| formula | space group | case | theory | result |
|---|---|---|---|---|
| NRe$_2$W (0001) surface | P$\bar{6}$m2, #187 | - | r2SCAN | electron work function 5.8 eV |
| AlAs$_4$CuSi$_2$ | I$\bar{4}$2m, #121 | temperature: 300 | HSE06 | largest principal value of the lattice thermal conductivity tensor at 300 K (HSE06, phonon BTE) 30.98 W/(m K); HSE06-BTE average κ$_{lat}$ at 300 K with no isotope scattering 29.28 W/(m K); proportion of heat-carrying phonon scattering due to 4-phonon interactions at 300 K (Peierls-Boltzmann equation, HSE06 hybrid functional) 13.0 %; thermal-conductivity-weighted median phonon mean free path at 300 K from HSE06 BTE calculations 293.1 nm; lattice thermal conductivity along the a axis at 300 K from the Boltzmann transport equation with HSE06 30.98 W/(m K); lattice thermal conductivity κ$_b$ at 300 K from HSE06 BTE calculations 30.98 W/(m K) |
| TcZr$_8$ | R$\bar{3}$, #148 | - | r2SCAN | ΔE$_f$ -0.1 eV atom⁻¹ |
| BNiW | P$\bar{6}$2m, #189 | - | Meep, on r²SCAN | wire grid polarizer contrast ratio at 365 nm 39.2 dB; pass-axis transmittance of the wire grid at 365 nm 64 % |
| As$_2$Hg | Pna2$_1$, #33 | temperature: 600, bands: hse06, carriers: electrons, doping: 19 | r²SCAN's bands fitted to HSE06's (with spin-orbit coupling) | HSE06 band gap of the underlying bands, including spin–orbit coupling 0.93 eV |
| O$_7$P$_2$V | Fdd2, #43 | - | r²SCAN+U | compression modulus 50 GPa |
| Bi$_3$ClS$_4$ (201) surface | P2$_1$/m, #11 | - | r2SCAN | surface energy σ 0.1 J m⁻² |
| Cd$_3$Li | Pm$\bar{3}$m, #221 | - | LDA | ρ$_{calc}$ 7.82 g/cm3; energy relative to competing phases 41 meV/atom; density of states at the Fermi level 0.32 per eV per atom |
| Hf$_4$N$_3$P | P6$_3$/mmc, #194 | - | a learned potential, on a structure that the potential relaxed and DFT didn't | MLIP-relaxed volume (no DFT relaxation) 12.95 A^3/atom; ΔE$_f$ with both energy and relaxation from an ML potential instead of DFT -1.697 eV atom⁻¹; ΔE$_{MLIP}$ vs. competing phases (MLIP-relaxed, not DFT-relaxed) 92 meV/atom |
| NaO$_2$Ru (10$\bar{1}$) surface | C2/m, #12 | - | r2SCAN | surface energy σ 1.1 J m⁻² |
| BaH$_5$In | Pna2$_1$, #33 | - | HSE06 | ΔE$_f$ -0.2 eV atom⁻¹ |
| Ga$_6$Ge$_4$O$_{15}$ | P3, #143 | - | r2SCAN | net magnetic moment μ 0.0 μ_B/atom |
| Zn2HfTiN4 | Pc | - | r2SCAN | cell volume per atom 12 A^3/atom |
| Sb$_3$Te | R$\bar{3}$m, #166 | - | r2SCAN | cell volume per atom 30 A^3/atom |
| F$_{21}$H$_{24}$N$_6$RhZn$_6$ | R$\bar{3}$, #148 | - | r²SCAN+rVV10 | ρ$_{calc}$ 3.54 g/cm3; energy relative to competing phases 24 meV/atom; atomisation energy per atom 3.60 eV atom⁻¹ |
| AlF$_6$Ga | R$\bar{3}$, #148 | - | DD-r²SCANH with spin-orbit coupling | calculated electronic band gap 13.1 eV |